Simulation summary

With r²SCAN+rVV10, we obtain for a (101)-oriented VPo2 surface in C2/m (remark: perhaps lowered by a distortion) a surface energy of 0.48 J/m2.
Calculations on a (103)-oriented SnMn4Te2 surface in I4/mmm with r²SCAN+rVV10 yield a surface energy of 0.84 J/m2.
Calculations on a (103)-oriented AgPd2Ni surface in P4/mmm with r²SCAN yield a surface energy of 1.40 J/m2.
Calculations on the (10-12) surface of Nb2Fe3Al in P63/mmc with r²SCAN yield a surface energy of 2.68 J/m2.
With r²SCAN+U, we obtain for a (110)-oriented MoFeF6 surface in Imma a surface energy of 0.55 J/m2.
With r²SCAN, we obtain for the (211) surface of Nb6BiSb in Pm-3 a surface energy of 1.93 J/m2.
With r²SCAN, we obtain for a (100)-oriented ZnMnCaP2 surface in P2/m a surface energy of 0.84 J/m2.
Calculations on a (110)-oriented CdSbAs surface in I2_12_12_1 with r²SCAN+rVV10 yield a surface energy of 0.57 J/m2.
With r²SCAN, we obtain for a (111)-oriented AlHgSc surface in F-43m a surface energy of 1.10 J/m2.
With r²SCAN, we obtain for a (001)-oriented AlCoNa2O4 surface in Imma (spin-unpolarized) a surface energy of 0.94 J/m2.
Calculations on a (001)-oriented Hg2CuPtPd2 surface in P4mm with r²SCAN yield a surface energy of 1.19 J/m2.
Calculations on a (110)-oriented Ru4KO8 surface in I4/m with r²SCAN yield a surface energy of 1.09 J/m2.
With r²SCAN+rVV10, we obtain for a (112)-oriented SnHg2Sc surface in I4/mmm a surface energy of 0.77 J/m2.
With GGA-PBEsol, we obtain for a (111)-oriented Pd2CoTi surface in P4/mmm a surface energy of 2.17 J/m2.
With r²SCAN+D4, we obtain for a (101)-oriented La4SbO4I surface in C2/m a surface energy of 0.76 J/m2.
With r²SCAN+rVV10, we obtain for a (100)-oriented Cs8CrO5N9F surface in P1 (spin-unpolarized) a surface energy of 0.22 J/m2.